DFT results

Formula  Theory  Remark  Refractive index at 1550 nm
amorphous Sb50As6Se24Te20  r²SCAN with HSE06's shift  a learned potential made the glass  4.900
melt-quenched amorphous As–Te–Se (5 at.% As, 9 at.% Te and 86 at.% Se)  r²SCAN with HSE06's shift  a learned potential made the glass  2.901
amorphous Ge8Sb5Te87  r²SCAN with HSE06's shift  a learned potential made the glass  5.107
melt-quenched amorphous Ge–As–Sb–Te (32 at.% Ge, 11 at.% As, 19 at.% Sb and 38 at.% Te)  r²SCAN with HSE06's shift  a learned potential made the glass  4.875